Simulation summary

Formula  Case  Method  Remark  Result
decomposition of adsorbed Si(CH₃)₃(OC(CH₃)(CHC(CH₃)(O))) to adsorbed acetylacetonate and adsorbed Si(CH₃)₃ on Mo(110)  acac: acetylacetonate  RPBE//rev-vdW-DF2  not checked against measurements  Δ_rE for separately adsorbed species -0.65 eV
clean Ru(0001)  reaction [C2H5O]* + Hf(NEtMe)4 → NEtMe* + [C2H5O]Hf(NEtMe)3 (Hf(NEtMe)4 = tetrakis(ethylmethylamido)hafnium) at a full inhibitor layer of ethanol (bound by EtOH → C2H5O* + ½ H2; 5.7 per nm²), less one molecule per cell,, 1.57 nm² of surface per supercell  r2SCAN+rVV10  not checked against measurements  reaction energy from the separated reactants to the adsorbed products -0.21 eV